According to r2SCAN meta-GGA, tellurium replacing arsenic in InAl<sub>3</sub>As<sub>4</sub> in P-43m (ordered phase of the alloy) has a QTAIM charge of the Te atom with the defect in the +1 charge state of -1.27 e.
According to r2SCAN meta-GGA, Te on P's site in Ga3AlP4 in P-43m (an ordered alloy) has a QTAIM charge of the Te atom with the defect in the +1 charge state of -0.78 e.